Relaxed structures from a DFT study of the reaction PH* → P* + H* (decomposition of an adsorbed fragment; the group's H moves to a surface Ge atom that is bonded to its site) bridging neighbouring atoms of two dimers in one row (Ge and Ge) on otherwise clean Ge(001)-2×1

They can include metastable forms and reference structures, such as a clean host or a free molecule. Learned potentials proposed many of the starting structures, and made any amorphous part.

A slab (Ge112H33P), relaxed in r2SCAN+rVV10 with the first 64 atoms held:
146
Lattice="16.001 0 0 0 16.001 0 0 0 22.5" pbc="T T F"
H 2 0.829 6
H 6 0.829 6
H 10.001 0.829 6
H 14.001 0.829 6
H 2 3.171 6
H 6 3.171 6
H 10.001 3.171 6
H 14.001 3.171 6
H 2 4.829 6
H 6 4.829 6
H 10.001 4.829 6
H 14.001 4.829 6
H 2 7.171 6
H 6 7.171 6
H 10.001 7.171 6
H 14.001 7.171 6
H 2 8.83 6
H 6 8.83 6
H 10.001 8.83 6
H 14.001 8.83 6
H 2 11.172 6
H 6 11.172 6
H 10.001 11.172 6
H 14.001 11.172 6
H 2 12.83 6
H 6 12.83 6
H 10.001 12.83 6
H 14.001 12.83 6
H 2 15.172 6
H 6 15.172 6
H 10.001 15.172 6
H 14.001 15.172 6
Ge 2 2 7
Ge 6 2 7
Ge 10.001 2 7
Ge 14.001 2 7
Ge 2 6 7
Ge 6 6 7
Ge 10.001 6 7
Ge 14.001 6 7
Ge 2 10.001 7
Ge 6 10.001 7
Ge 10.001 10.001 7
Ge 14.001 10.001 7
Ge 2 14.001 7
Ge 6 14.001 7
Ge 10.001 14.001 7
Ge 14.001 14.001 7
Ge 0 2 8.414
Ge 4 2 8.414
Ge 8.001 2 8.414
Ge 12.001 2 8.414
Ge 0 6 8.414
Ge 4 6 8.414
Ge 8.001 6 8.414
Ge 12.001 6 8.414
Ge 0 10.001 8.414
Ge 4 10.001 8.414
Ge 8.001 10.001 8.414
Ge 12.001 10.001 8.414
Ge 0 14.001 8.414
Ge 4 14.001 8.414
Ge 8.001 14.001 8.414
Ge 12.001 14.001 8.414
Ge 4.016 -0.001 9.832
Ge 15.934 0 9.822
Ge 4.059 4.001 9.825
Ge 7.989 4 9.825
Ge 12.047 4.005 9.837
Ge 15.974 4.001 9.827
Ge 4.001 7.995 9.813
Ge 7.963 8.005 9.82
Ge 12.038 7.995 9.819
Ge 15.938 8 9.822
Ge 4.045 12.008 9.808
Ge 7.996 11.999 9.823
Ge 12.067 12.004 9.824
Ge 15.98 12.001 9.823
Ge 7.945 15.999 9.83
Ge 12.007 15.996 9.831
Ge 1.964 0 11.144
Ge 2.024 3.998 11.141
Ge 1.968 7.995 11.147
Ge 9.996 7.966 11.145
Ge 2.027 12.004 11.14
Ge 10.012 4.005 11.173
Ge 10.035 12.004 11.159
Ge 9.966 15.981 11.17
Ge 5.979 0.003 11.34
Ge 13.97 0.002 11.33
Ge 6.033 3.992 11.327
Ge 14.018 4.012 11.341
Ge 5.972 7.984 11.285
Ge 13.987 7.997 11.341
Ge 6.012 12.033 11.289
Ge 14.033 11.997 11.337
Ge 1.996 2.001 12.533
Ge 10.005 1.991 12.54
Ge 1.987 5.994 12.536
Ge 2.02 10.002 12.527
Ge 10.296 9.971 12.477
Ge 1.991 13.999 12.535
Ge 10.035 5.999 12.577
Ge 9.978 13.985 12.579
Ge 5.907 10.006 12.686
Ge 6.007 2.004 12.808
Ge 13.991 2.003 12.79
Ge 5.972 6.009 12.774
Ge 13.958 6.002 12.816
Ge 14.018 10.001 12.8
Ge 5.996 13.999 12.804
Ge 13.986 14.003 12.787
Ge 8.14 10.074 13.726
Ge 0.08 1.878 14.124
Ge 8.104 1.867 14.138
Ge 3.909 2.137 14.129
Ge 11.91 2.125 14.14
Ge 3.901 5.867 14.128
Ge 0.067 6.136 14.123
Ge 0.111 9.879 14.116
Ge 11.916 13.842 14.144
Ge 3.903 13.881 14.124
Ge 0.073 14.136 14.127
Ge 11.884 6.042 14.181
Ge 8.044 6.053 14.152
Ge 11.999 9.988 14.222
Ge 3.913 10.139 14.152
Ge 8.072 14.126 14.17
Ge 3.005 0.009 14.914
Ge 0.975 4.01 14.915
Ge 3.012 7.997 14.914
Ge 0.986 12.012 14.919
Ge 11.022 15.981 14.914
Ge 9.081 3.974 14.957
Ge 9.11 8.104 15.091
Ge 9.013 11.986 15.072
Ge 0.616 0.007 15.737
Ge 3.37 4.001 15.748
Ge 11.45 4.052 15.701
Ge 0.626 8.008 15.734
Ge 11.561 8.013 15.718
Ge 11.479 11.938 15.746
Ge 8.64 0.003 15.765
Ge 3.383 12.024 15.754
H 6.691 9.931 16.072
P 8.109 9.995 16.233

A slab (Ge112H33P), relaxed in r2SCAN+rVV10 with the first 64 atoms held:
146
Lattice="16.001 0 0 0 16.001 0 0 0 25" pbc="T T F"
H 2 0.829 6
H 6 0.829 6
H 10.001 0.829 6
H 14.001 0.829 6
H 2 3.171 6
H 6 3.171 6
H 10.001 3.171 6
H 14.001 3.171 6
H 2 4.829 6
H 6 4.829 6
H 10.001 4.829 6
H 14.001 4.829 6
H 2 7.171 6
H 6 7.171 6
H 10.001 7.171 6
H 14.001 7.171 6
H 2 8.83 6
H 6 8.83 6
H 10.001 8.83 6
H 14.001 8.83 6
H 2 11.172 6
H 6 11.172 6
H 10.001 11.172 6
H 14.001 11.172 6
H 2 12.83 6
H 6 12.83 6
H 10.001 12.83 6
H 14.001 12.83 6
H 2 15.172 6
H 6 15.172 6
H 10.001 15.172 6
H 14.001 15.172 6
Ge 2 2 7
Ge 6 2 7
Ge 10.001 2 7
Ge 14.001 2 7
Ge 2 6 7
Ge 6 6 7
Ge 10.001 6 7
Ge 14.001 6 7
Ge 2 10.001 7
Ge 6 10.001 7
Ge 10.001 10.001 7
Ge 14.001 10.001 7
Ge 2 14.001 7
Ge 6 14.001 7
Ge 10.001 14.001 7
Ge 14.001 14.001 7
Ge 0 2 8.414
Ge 4 2 8.414
Ge 8.001 2 8.414
Ge 12.001 2 8.414
Ge 0 6 8.414
Ge 4 6 8.414
Ge 8.001 6 8.414
Ge 12.001 6 8.414
Ge 0 10.001 8.414
Ge 4 10.001 8.414
Ge 8.001 10.001 8.414
Ge 12.001 10.001 8.414
Ge 0 14.001 8.414
Ge 4 14.001 8.414
Ge 8.001 14.001 8.414
Ge 12.001 14.001 8.414
Ge 4.016 -0.001 9.832
Ge 15.934 0 9.823
Ge 4.059 4.001 9.825
Ge 7.989 4 9.825
Ge 12.048 4.005 9.836
Ge 15.974 4.001 9.827
Ge 4.001 7.995 9.813
Ge 7.963 8.005 9.82
Ge 12.039 7.994 9.818
Ge 15.939 8 9.822
Ge 4.045 12.009 9.808
Ge 7.996 11.999 9.823
Ge 12.066 12.003 9.825
Ge 15.98 12.001 9.823
Ge 7.945 15.999 9.83
Ge 12.007 15.996 9.832
Ge 1.964 0.001 11.145
Ge 2.025 3.999 11.14
Ge 1.968 7.997 11.147
Ge 9.997 7.963 11.143
Ge 2.026 12.005 11.14
Ge 10.013 4.003 11.172
Ge 10.033 12.002 11.161
Ge 9.966 15.979 11.171
Ge 5.98 0.004 11.34
Ge 13.969 0.001 11.33
Ge 6.034 3.993 11.327
Ge 14.019 4.012 11.341
Ge 5.973 7.985 11.285
Ge 13.988 7.997 11.34
Ge 6.012 12.034 11.289
Ge 14.032 11.997 11.337
Ge 1.997 2.002 12.533
Ge 10.006 1.989 12.539
Ge 1.988 5.995 12.537
Ge 2.02 10.005 12.526
Ge 10.295 9.964 12.477
Ge 1.991 14 12.535
Ge 10.038 5.997 12.576
Ge 9.977 13.984 12.582
Ge 5.908 10.007 12.686
Ge 6.008 2.006 12.807
Ge 13.992 2.003 12.79
Ge 5.973 6.01 12.774
Ge 13.96 6.001 12.815
Ge 14.018 10 12.8
Ge 5.996 14 12.805
Ge 13.985 14.003 12.788
Ge 8.141 10.095 13.725
Ge 0.081 1.878 14.124
Ge 8.106 1.875 14.136
Ge 3.91 2.135 14.128
Ge 11.911 2.124 14.138
Ge 3.903 5.865 14.129
Ge 0.068 6.135 14.124
Ge 0.112 9.878 14.116
Ge 11.916 13.841 14.148
Ge 3.904 13.879 14.125
Ge 0.073 14.135 14.128
Ge 11.886 6.04 14.18
Ge 8.046 6.061 14.151
Ge 11.999 9.988 14.221
Ge 3.914 10.138 14.151
Ge 8.071 14.135 14.173
Ge 3.005 0.007 14.913
Ge 0.974 4.009 14.917
Ge 3.013 7.995 14.913
Ge 0.987 12.012 14.919
Ge 11.021 15.98 14.915
Ge 9.085 3.983 14.954
Ge 9.113 8.112 15.09
Ge 9.013 11.996 15.076
Ge 0.617 0.007 15.737
Ge 3.37 3.999 15.749
Ge 11.453 4.051 15.701
Ge 0.627 8.007 15.733
Ge 11.563 8.012 15.716
Ge 8.64 0.013 15.765
Ge 11.48 11.936 15.75
Ge 3.385 12.022 15.755
H 6.691 9.915 16.066
P 8.107 9.992 16.231

A slab (Ge112H35P), relaxed in r2SCAN+rVV10 with the first 64 atoms held:
148
Lattice="16.001 0 0 0 16.001 0 0 0 25" pbc="T T F"
H 2 0.829 6
H 6 0.829 6
H 10.001 0.829 6
H 14.001 0.829 6
H 2 3.171 6
H 6 3.171 6
H 10.001 3.171 6
H 14.001 3.171 6
H 2 4.829 6
H 6 4.829 6
H 10.001 4.829 6
H 14.001 4.829 6
H 2 7.171 6
H 6 7.171 6
H 10.001 7.171 6
H 14.001 7.171 6
H 2 8.83 6
H 6 8.83 6
H 10.001 8.83 6
H 14.001 8.83 6
H 2 11.172 6
H 6 11.172 6
H 10.001 11.172 6
H 14.001 11.172 6
H 2 12.83 6
H 6 12.83 6
H 10.001 12.83 6
H 14.001 12.83 6
H 2 15.172 6
H 6 15.172 6
H 10.001 15.172 6
H 14.001 15.172 6
Ge 2 2 7
Ge 6 2 7
Ge 10.001 2 7
Ge 14.001 2 7
Ge 2 6 7
Ge 6 6 7
Ge 10.001 6 7
Ge 14.001 6 7
Ge 2 10.001 7
Ge 6 10.001 7
Ge 10.001 10.001 7
Ge 14.001 10.001 7
Ge 2 14.001 7
Ge 6 14.001 7
Ge 10.001 14.001 7
Ge 14.001 14.001 7
Ge 0 2 8.414
Ge 4 2 8.414
Ge 8.001 2 8.414
Ge 12.001 2 8.414
Ge 0 6 8.414
Ge 4 6 8.414
Ge 8.001 6 8.414
Ge 12.001 6 8.414
Ge 0 10.001 8.414
Ge 4 10.001 8.414
Ge 8.001 10.001 8.414
Ge 12.001 10.001 8.414
Ge 0 14.001 8.414
Ge 4 14.001 8.414
Ge 8.001 14.001 8.414
Ge 12.001 14.001 8.414
Ge 15.931 0 9.826
Ge 4.062 4.004 9.833
Ge 7.983 4.001 9.833
Ge 12.029 4.009 9.848
Ge 15.969 4.002 9.833
Ge 4.009 7.992 9.815
Ge 7.953 7.996 9.814
Ge 12.046 7.98 9.8
Ge 15.948 7.997 9.82
Ge 4.055 12.011 9.811
Ge 7.985 12.008 9.812
Ge 12.082 12.018 9.798
Ge 15.996 12.004 9.823
Ge 4.022 15.997 9.839
Ge 7.942 15.998 9.837
Ge 11.989 15.993 9.843
Ge 1.964 0.001 11.145
Ge 2.022 4 11.144
Ge 10.008 7.945 11.092
Ge 1.973 7.999 11.148
Ge 2.037 12.002 11.147
Ge 10.051 12.049 11.087
Ge 9.994 4.025 11.205
Ge 9.949 15.969 11.204
Ge 13.958 0.003 11.334
Ge 14.005 4.011 11.349
Ge 5.972 7.979 11.296
Ge 13.988 7.984 11.323
Ge 6.015 12.033 11.3
Ge 14.035 12.005 11.316
Ge 6.036 4.005 11.35
Ge 5.986 15.988 11.361
Ge 10.141 9.998 12.308
Ge 1.992 2.001 12.535
Ge 1.986 5.998 12.536
Ge 2.029 10.001 12.537
Ge 1.99 14.003 12.536
Ge 9.982 1.995 12.561
Ge 9.967 6.036 12.613
Ge 9.924 13.953 12.604
Ge 5.971 10.003 12.683
Ge 5.996 2 12.812
Ge 13.986 2.001 12.805
Ge 5.999 6.019 12.818
Ge 13.961 6.007 12.827
Ge 14.046 9.999 12.753
Ge 6.024 13.984 12.846
Ge 13.998 13.996 12.789
Ge 8.192 10.024 13.671
Ge 11.922 9.994 13.986
Ge 0.08 1.875 14.132
Ge 3.901 2.133 14.135
Ge 3.899 5.874 14.127
Ge 0.072 6.138 14.133
Ge 0.109 9.874 14.121
Ge 3.951 10.134 14.135
Ge 3.904 13.874 14.126
Ge 11.894 13.949 14.116
Ge 0.08 14.13 14.137
Ge 8.08 1.865 14.163
Ge 11.899 2.142 14.155
Ge 11.849 5.939 14.169
Ge 8.043 6.146 14.266
Ge 8.084 13.999 14.284
Ge 3.004 0.001 14.919
Ge 0.976 4.008 14.918
Ge 3.023 8.01 14.913
Ge 0.995 12.002 14.918
Ge 10.952 0.034 14.962
Ge 9.017 3.992 14.986
Ge 11.275 8.048 15.307
Ge 8.792 8.359 15.328
Ge 8.714 11.725 15.322
Ge 11.208 11.915 15.313
Ge 0.615 0.004 15.746
Ge 3.367 4.006 15.747
Ge 0.631 8.009 15.741
Ge 3.389 12.008 15.745
Ge 11.4 4.028 15.756
Ge 8.587 15.983 15.791
H 6.838 10.005 16.665
H 11.785 11.87 16.739
H 11.794 8.161 16.752
P 8.215 10.026 17.045

A slab (Ge112H33P), relaxed in r2SCAN+rVV10 with the first 64 atoms held:
146
Lattice="16.001 0 0 0 16.001 0 0 0 25" pbc="T T F"
H 2 0.829 6
H 6 0.829 6
H 10.001 0.829 6
H 14.001 0.829 6
H 2 3.171 6
H 6 3.171 6
H 10.001 3.171 6
H 14.001 3.171 6
H 2 4.829 6
H 6 4.829 6
H 10.001 4.829 6
H 14.001 4.829 6
H 2 7.171 6
H 6 7.171 6
H 10.001 7.171 6
H 14.001 7.171 6
H 2 8.83 6
H 6 8.83 6
H 10.001 8.83 6
H 14.001 8.83 6
H 2 11.172 6
H 6 11.172 6
H 10.001 11.172 6
H 14.001 11.172 6
H 2 12.83 6
H 6 12.83 6
H 10.001 12.83 6
H 14.001 12.83 6
H 2 15.172 6
H 6 15.172 6
H 10.001 15.172 6
H 14.001 15.172 6
Ge 2 2 7
Ge 6 2 7
Ge 10.001 2 7
Ge 14.001 2 7
Ge 2 6 7
Ge 6 6 7
Ge 10.001 6 7
Ge 14.001 6 7
Ge 2 10.001 7
Ge 6 10.001 7
Ge 10.001 10.001 7
Ge 14.001 10.001 7
Ge 2 14.001 7
Ge 6 14.001 7
Ge 10.001 14.001 7
Ge 14.001 14.001 7
Ge 0 2 8.414
Ge 4 2 8.414
Ge 8.001 2 8.414
Ge 12.001 2 8.414
Ge 0 6 8.414
Ge 4 6 8.414
Ge 8.001 6 8.414
Ge 12.001 6 8.414
Ge 0 10.001 8.414
Ge 4 10.001 8.414
Ge 8.001 10.001 8.414
Ge 12.001 10.001 8.414
Ge 0 14.001 8.414
Ge 4 14.001 8.414
Ge 8.001 14.001 8.414
Ge 12.001 14.001 8.414
Ge 15.943 0.002 9.82
Ge 4.064 4.005 9.834
Ge 7.989 4.002 9.84
Ge 15.967 4.003 9.835
Ge 4.004 7.99 9.813
Ge 7.954 8.002 9.82
Ge 12.047 7.982 9.805
Ge 15.948 7.996 9.817
Ge 4.05 12.011 9.81
Ge 7.974 12.005 9.81
Ge 12.079 12.018 9.799
Ge 15.993 12.002 9.822
Ge 4.026 15.998 9.834
Ge 7.947 15.992 9.84
Ge 12.002 15.991 9.838
Ge 12.027 4.01 9.854
Ge 1.971 0.004 11.143
Ge 2.023 4.002 11.143
Ge 10.012 7.928 11.107
Ge 1.969 7.997 11.146
Ge 2.032 12.001 11.147
Ge 10.041 12.039 11.082
Ge 9.998 4.037 11.223
Ge 9.968 15.974 11.201
Ge 13.973 0.018 11.323
Ge 5.963 7.968 11.293
Ge 13.995 7.973 11.32
Ge 6.008 12.027 11.304
Ge 14.029 11.996 11.315
Ge 6.037 4.013 11.351
Ge 14.003 4.024 11.353
Ge 5.985 15.996 11.358
Ge 10.107 10 12.332
Ge 1.994 2.002 12.534
Ge 1.984 5.998 12.539
Ge 2.018 10 12.536
Ge 1.991 14.004 12.53
Ge 9.979 1.993 12.566
Ge 9.9 13.932 12.604
Ge 9.979 6.043 12.658
Ge 5.941 9.988 12.677
Ge 14.033 9.99 12.749
Ge 5.997 2.008 12.81
Ge 13.995 2.008 12.8
Ge 6.016 6.021 12.831
Ge 13.933 6.01 12.845
Ge 6.001 13.991 12.834
Ge 14.032 14.004 12.759
Ge 8.145 9.985 13.689
Ge 11.945 9.777 14.039
Ge 0.085 1.881 14.131
Ge 3.903 2.138 14.136
Ge 3.904 5.874 14.124
Ge 0.06 6.14 14.126
Ge 0.095 9.865 14.118
Ge 3.932 10.126 14.134
Ge 3.894 13.875 14.128
Ge 11.946 14.02 14.112
Ge 0.09 14.135 14.137
Ge 8.081 1.907 14.162
Ge 11.911 2.173 14.153
Ge 11.847 6.084 14.224
Ge 8.039 6.212 14.314
Ge 8.05 14.042 14.273
Ge 3.006 0.008 14.923
Ge 10.909 0.083 14.942
Ge 0.975 4.018 14.917
Ge 3.012 8.001 14.916
Ge 11.075 11.885 14.864
Ge 0.983 11.994 14.911
Ge 9.023 4.048 14.973
Ge 8.603 11.756 15.284
Ge 8.926 8.396 15.367
Ge 0.614 0.01 15.748
Ge 3.366 4.011 15.746
Ge 11.395 4.078 15.708
Ge 0.619 8.003 15.743
Ge 3.375 12.003 15.741
Ge 8.553 0.011 15.789
Ge 11.449 8.049 15.783
H 6.851 10.039 16.669
P 8.228 10.086 17.051

A slab (Ge112H33P), relaxed in r2SCAN+rVV10 with the first 64 atoms held:
146
Lattice="16.001 0 0 0 16.001 0 0 0 25" pbc="T T F"
H 2 0.829 6
H 6 0.829 6
H 10.001 0.829 6
H 14.001 0.829 6
H 2 3.171 6
H 6 3.171 6
H 10.001 3.171 6
H 14.001 3.171 6
H 2 4.829 6
H 6 4.829 6
H 10.001 4.829 6
H 14.001 4.829 6
H 2 7.171 6
H 6 7.171 6
H 10.001 7.171 6
H 14.001 7.171 6
H 2 8.83 6
H 6 8.83 6
H 10.001 8.83 6
H 14.001 8.83 6
H 2 11.172 6
H 6 11.172 6
H 10.001 11.172 6
H 14.001 11.172 6
H 2 12.83 6
H 6 12.83 6
H 10.001 12.83 6
H 14.001 12.83 6
H 2 15.172 6
H 6 15.172 6
H 10.001 15.172 6
H 14.001 15.172 6
Ge 2 2 7
Ge 6 2 7
Ge 10.001 2 7
Ge 14.001 2 7
Ge 2 6 7
Ge 6 6 7
Ge 10.001 6 7
Ge 14.001 6 7
Ge 2 10.001 7
Ge 6 10.001 7
Ge 10.001 10.001 7
Ge 14.001 10.001 7
Ge 2 14.001 7
Ge 6 14.001 7
Ge 10.001 14.001 7
Ge 14.001 14.001 7
Ge 0 2 8.414
Ge 4 2 8.414
Ge 8.001 2 8.414
Ge 12.001 2 8.414
Ge 0 6 8.414
Ge 4 6 8.414
Ge 8.001 6 8.414
Ge 12.001 6 8.414
Ge 0 10.001 8.414
Ge 4 10.001 8.414
Ge 8.001 10.001 8.414
Ge 12.001 10.001 8.414
Ge 0 14.001 8.414
Ge 4 14.001 8.414
Ge 8.001 14.001 8.414
Ge 12.001 14.001 8.414
Ge 15.934 0 9.824
Ge 4.063 4.003 9.832
Ge 7.982 4.003 9.833
Ge 12.028 4.01 9.85
Ge 15.971 4.002 9.831
Ge 4.007 7.99 9.813
Ge 7.953 7.998 9.818
Ge 12.046 7.98 9.803
Ge 15.948 7.996 9.82
Ge 4.053 12.012 9.809
Ge 7.986 12.007 9.816
Ge 12.081 12.018 9.801
Ge 15.995 12.003 9.822
Ge 4.023 15.996 9.838
Ge 7.942 15.997 9.837
Ge 11.99 15.992 9.843
Ge 1.966 0.001 11.144
Ge 2.023 3.999 11.143
Ge 10.012 7.945 11.102
Ge 1.972 7.998 11.146
Ge 2.036 12.002 11.146
Ge 10.053 12.057 11.097
Ge 9.993 4.029 11.208
Ge 9.95 15.969 11.203
Ge 13.962 0.005 11.329
Ge 6.034 4.003 11.349
Ge 14.008 4.007 11.344
Ge 5.966 7.974 11.295
Ge 13.989 7.983 11.323
Ge 6.011 12.037 11.299
Ge 14.036 12.004 11.315
Ge 5.985 15.988 11.36
Ge 10.124 10.003 12.323
Ge 1.993 2 12.534
Ge 1.986 5.997 12.535
Ge 2.025 10 12.535
Ge 1.991 14.002 12.535
Ge 9.981 1.997 12.555
Ge 9.958 6.047 12.632
Ge 9.915 13.953 12.622
Ge 5.949 10.003 12.672
Ge 5.998 1.999 12.812
Ge 13.988 2 12.801
Ge 5.998 6.015 12.819
Ge 13.969 6.002 12.821
Ge 14.045 9.999 12.753
Ge 6.021 13.985 12.848
Ge 14.008 13.999 12.782
Ge 8.159 10.024 13.668
Ge 11.937 9.978 14.007
Ge 0.08 1.874 14.13
Ge 3.902 2.131 14.134
Ge 11.897 2.13 14.142
Ge 3.898 5.871 14.126
Ge 0.073 6.136 14.132
Ge 0.107 9.873 14.118
Ge 3.942 10.133 14.134
Ge 3.902 13.872 14.128
Ge 11.915 13.946 14.119
Ge 0.083 14.133 14.136
Ge 8.082 1.862 14.159
Ge 11.867 5.923 14.168
Ge 8.029 6.151 14.285
Ge 8.072 14.002 14.297
Ge 3.004 0 14.921
Ge 0.977 4.006 14.917
Ge 3.02 8.006 14.912
Ge 0.991 12.002 14.916
Ge 10.962 0.022 14.952
Ge 9.015 3.993 14.978
Ge 11.292 8.029 15.338
Ge 8.792 8.366 15.323
Ge 8.694 11.723 15.314
Ge 11.214 11.917 15.324
Ge 0.614 0.005 15.747
Ge 3.367 4.004 15.746
Ge 11.398 4.011 15.741
Ge 0.628 8.008 15.741
Ge 3.384 12.005 15.745
Ge 8.598 15.987 15.797
H 6.826 9.999 16.658
P 8.202 10.027 17.042

A slab (Ge112H33P), relaxed in r2SCAN+rVV10 with the first 64 atoms held:
146
Lattice="16.001 0 0 0 16.001 0 0 0 25" pbc="T T F"
H 2 0.829 6
H 6 0.829 6
H 10.001 0.829 6
H 14.001 0.829 6
H 2 3.171 6
H 6 3.171 6
H 10.001 3.171 6
H 14.001 3.171 6
H 2 4.829 6
H 6 4.829 6
H 10.001 4.829 6
H 14.001 4.829 6
H 2 7.171 6
H 6 7.171 6
H 10.001 7.171 6
H 14.001 7.171 6
H 2 8.83 6
H 6 8.83 6
H 10.001 8.83 6
H 14.001 8.83 6
H 2 11.172 6
H 6 11.172 6
H 10.001 11.172 6
H 14.001 11.172 6
H 2 12.83 6
H 6 12.83 6
H 10.001 12.83 6
H 14.001 12.83 6
H 2 15.172 6
H 6 15.172 6
H 10.001 15.172 6
H 14.001 15.172 6
Ge 2 2 7
Ge 6 2 7
Ge 10.001 2 7
Ge 14.001 2 7
Ge 2 6 7
Ge 6 6 7
Ge 10.001 6 7
Ge 14.001 6 7
Ge 2 10.001 7
Ge 6 10.001 7
Ge 10.001 10.001 7
Ge 14.001 10.001 7
Ge 2 14.001 7
Ge 6 14.001 7
Ge 10.001 14.001 7
Ge 14.001 14.001 7
Ge 0 2 8.414
Ge 4 2 8.414
Ge 8.001 2 8.414
Ge 12.001 2 8.414
Ge 0 6 8.414
Ge 4 6 8.414
Ge 8.001 6 8.414
Ge 12.001 6 8.414
Ge 0 10.001 8.414
Ge 4 10.001 8.414
Ge 8.001 10.001 8.414
Ge 12.001 10.001 8.414
Ge 0 14.001 8.414
Ge 4 14.001 8.414
Ge 8.001 14.001 8.414
Ge 12.001 14.001 8.414
Ge 7.941 -0.001 9.835
Ge 15.946 0.001 9.819
Ge 4.051 4.001 9.831
Ge 7.973 4.008 9.837
Ge 12.059 4.008 9.839
Ge 15.995 3.996 9.819
Ge 3.976 7.989 9.805
Ge 7.936 8.004 9.824
Ge 12.034 7.996 9.823
Ge 15.955 7.998 9.817
Ge 0.001 12.007 9.813
Ge 4.027 12.012 9.803
Ge 7.98 11.997 9.826
Ge 12.081 12.001 9.82
Ge 4.021 15.995 9.832
Ge 12.011 15.999 9.84
Ge 9.983 8.008 11.138
Ge 10.043 12.047 11.131
Ge 1.974 15.998 11.144
Ge 2.022 4.009 11.159
Ge 10.018 4.012 11.172
Ge 1.963 7.997 11.167
Ge 2.022 11.991 11.158
Ge 9.962 15.991 11.179
Ge 13.983 0.002 11.327
Ge 14.042 3.993 11.326
Ge 5.936 7.967 11.277
Ge 13.996 7.994 11.321
Ge 5.987 12.027 11.282
Ge 14.057 12.014 11.313
Ge 6.021 3.997 11.35
Ge 5.983 15.978 11.352
Ge 1.998 1.994 12.527
Ge 2.019 5.993 12.548
Ge 2.045 10.002 12.543
Ge 10.155 10.027 12.493
Ge 2 14.002 12.532
Ge 10.001 2.01 12.561
Ge 9.964 6.046 12.578
Ge 5.81 9.995 12.648
Ge 9.975 13.99 12.588
Ge 14.121 10.007 12.75
Ge 5.98 1.985 12.805
Ge 14.025 1.998 12.795
Ge 5.903 6.012 12.808
Ge 14.068 5.99 12.782
Ge 6.005 13.967 12.827
Ge 14.028 14.008 12.783
Ge 7.99 9.947 13.724
Ge 8.069 1.802 14.145
Ge 0.108 1.877 14.139
Ge 3.896 2.13 14.138
Ge 11.931 2.114 14.133
Ge 11.957 5.838 14.091
Ge 0.155 9.845 14.145
Ge 12.062 10.204 14.092
Ge 3.905 13.853 14.137
Ge 11.943 13.876 14.111
Ge 0.104 14.127 14.139
Ge 3.84 5.948 14.166
Ge 8.002 6.033 14.161
Ge 0.125 6.167 14.16
Ge 3.867 10.045 14.172
Ge 8.1 13.97 14.205
Ge 1.009 4.018 14.903
Ge 11.333 8.036 14.901
Ge 1.022 11.994 14.902
Ge 3.013 15.99 14.917
Ge 11.022 15.984 14.917
Ge 9.001 3.917 14.974
Ge 8.882 8.125 15.241
Ge 9.058 11.823 15.202
Ge 3.2 7.997 15.364
Ge 0.624 0 15.749
Ge 3.384 4.018 15.726
Ge 11.409 3.996 15.738
Ge 3.401 11.975 15.73
Ge 0.65 8.01 15.813
Ge 11.533 11.999 15.755
Ge 8.645 15.925 15.758
P 7.796 10.037 16.09
H 3.909 8.001 16.737
